First-principles data

At the DFT (r2SCAN) level, La2PdCuGe2 [P-6m2] shows a calculated bandgap energy of 0.00 eV.
According to WC, Mg2TiGeO6 [C2/m] has a calculated bandgap energy of 2.27 eV.
At the hybrid DFT (HSE06) level, Cs2BeO2 [I4/mmm] shows a calculated bandgap energy of 4.21 eV.
According to PBE0, B5N3PAs [Imm2] has a calculated bandgap energy of 2.06 eV.
At the GW (G0W0 from r²SCAN) level, wurtzite beryllium telluride (-0.75% isotropic strain within the (11-20) plane) shows a calculated bandgap energy of 3.10 eV. Experiment gives unstrained BeTe (F-43m) a band gap of 2.8 eV (indirect).
At the DFT (PBEsol) level, Ba2SrRe2O8 [R-3m] (remark: not the ground state) shows a calculated bandgap energy of 0.27 eV.
At the hybrid DFT (HSE06) level, MgAgS2O6 [C2/m] shows a calculated bandgap energy of 0.00 eV.
At the HISS level, Au3AlGa2O6 [C2/m] (using the Ag3AlGa2O6 cell parameters) shows a calculated bandgap energy of 2.00 eV.
According to PBE0, TlSeO3F [P21/m] has a calculated bandgap energy of 3.33 eV.
According to r²SCAN0, RbAsCl3F [P1] (-3% biaxial strain in the (001) plane) has a calculated bandgap energy of 5.63 eV.
According to hybrid DFT (HSE06), ScAlSi [I4/mmm] has a calculated bandgap energy of 0.00 eV.
According to DD-RSH-CAM, In5Ga2P5As2 [R3m] has a calculated bandgap energy of 0.89 eV.